Computed values

r2SCAN-D4//ωB97X-D3(BJ) run on the gas-phase ion-pair formation e⁻ + GeHF2Cl → GeHFCl⁺ + F⁻ + e⁻ (remark: not checked against measurements) finished: reaction threshold energy from thermochemistry at 0 K = 10.63 eV
r2SCAN+rVV10 run on a free-standing (100) film of 8 cation layers cut from tetragonal (P42/nmc) HfO2, indexed on a 3.6 × 3.6 × 5.2 Å cell, with 2 H2O taken up on each face per 37 Å² cell (remark: not checked against measurements) finished: eff. coordination no., cation layer 1 from the surface, avg. of both faces = 6.3, eff. coordination no., cation layer 2 from the surface, avg. of both faces = 7.05, eff. coordination no., cation layer 3 from the surface, avg. of both faces = 6.6, eff. coordination no., cation layer 4 from the surface, avg. of both faces = 6.75
hybrid DFT (HSE06) run on Zr2TlC (space group P63/mmc, No. 194), r2SCAN structure finished: mean Fermi velocity vF = 7.79 ×10⁵ m/s
r2SCAN+rVV10 run on C2H2 adsorbed on silanol-terminated α-cristobalite SiO2(101), 4.9 single (non-geminal) silanols per nm², coverage 0.61 per nm², intact (remark: this method missed its lab check; at best metastable, as a reacted form is lower in r2SCAN+rVV10) finished: Ead (negative values indicate attraction to the surface) = -0.34 eV